Simulation summary

Formula; Space group; Functional; E_form [eV per atom]
LaCu4In8; I4/mmm; DFT-r2SCAN; -0.1
NaMg3(HAsO4)2(AsO4); C2/c; DFT-r2SCAN; -2.0
Zr2VAlN; P4/mmm; DFT-r2SCAN; -0.9
ZnIn6Bi; C2/m; DFT-r2SCAN; 0.1